{"compound": "(112) V₂Mo₃H surface", "space_group": "I4̄m2, #119", "method": "PBEsol", "surface formation energy [J m⁻²]": 3.09}
{"compound": "PaRe₂Ge", "space_group": "Fm3̄m, #225", "method": "PBEsol", "magnetic moment [Bohr magnetons per atom]": 0.00}
{"compound": "LiC₆", "space_group": "P6/mmm, #191", "system": "spin-orbit: if heavy", "method": "r2SCAN", "ρph(300 K) along the best-conducting direction (r2SCAN, SOC-corrected where applicable) [uOhm cm]": 2.31, "resistivity anisotropy ρ_max/ρ_min (r2SCAN, with any spin-orbit correction)": 7.68, "phonon-limited resistivity at 77 K from the Ziman formula (r2SCAN, including any spin-orbit correction) [uOhm cm]": 0.20, "temperature coefficient of the phonon-limited resistivity at 300 K [% per K]": 0.673, "electron Drude lifetime τD at T = 300 K from r2SCAN, with spin–orbit correction if any [fs]": 43.2, "plasma frequency ωp (r²SCAN, with any spin-orbit correction) [eV]": 5.90}
{"compound": "(101̄0) CrTc₂C₂ surface", "space_group": "P6₃/mmc, #194", "system": "ISPIN = 1", "method": "r2SCAN", "surface formation energy [J m⁻²]": 3.30}
{"compound": "(203) ZnSb₂ surface", "space_group": "P4₃2₁2, #96", "method": "r2SCAN+rVV10", "surface formation energy [J m⁻²]": 0.57}
{"compound": "BaNb2O6", "space_group": "R3m", "method": "r2SCAN+rVV10", "calculated density [g cm⁻³]": 5.41, "E_hull (compound itself excluded from the hull) [meV atom⁻¹]": 86, "energy of cohesion [eV/atom]": 6.71, "experimental value": "BaNb2O6 (orthorhombic): density = 5.44 g/cm³ (298 K)"}
{"compound": "Zr3Zn", "space_group": "P4/mmm", "system": "spin-orbit: if heavy", "method": "isotropic Eliashberg theory in r2SCAN", "Tc (iso. Eliashberg, r2SCAN, incl. any SOC correction) [K]": 4.2}
{"compound": "RbRh₅S₈", "space_group": "C2/m, #12", "method": "r2SCAN", "E_form [eV/atom]": -0.70}
{"compound": "AgZn₂InSe₄", "space_group": "I4̄2m, #121", "system": "carriers: electrons", "method": "PBEsol, with HSE06's band energies", "electron mobility along the highest-mobility axis (full matrix elements) [cm²/(V s)]": 1400, "μn in the basal plane of a hexagonal, trigonal or tetragonal structure [cm²/(V s)]": 1400, "electron mobility along [001] (tetragonal) or [0001] (trigonal or hexagonal) [cm²/(V s)]": 1100, "product of the electron mobility and the 3/2 power of the relative DOS effective mass [cm²/(V s)]": 53, "electron momentum relaxation time [fs]": 95, "magnitude of the Seebeck coefficient at an electron concentration of 10¹⁸ cm⁻³ in that model [uV/K]": 200}
{"compound": "PtRhSe2", "space_group": "R3m", "method": "rev-vdW-DF2", "magnetic moment [Bohr magnetons per atom]": 0.00}
{"compound": "NaAuGe2Cl6", "space_group": "Pa-3", "method": "r2SCAN", "modulus of rigidity [GPa]": 6, "Young's modulus of elasticity [GPa]": 14}
{"compound": "Zn₂InPS₂", "space_group": "Cmc2₁, #36", "method": "Slack's formula on r2SCAN+rVV10's elastic constants", "phonon thermal conductivity at T = 300 K (Slack model) [W/(m K)]": 3.3}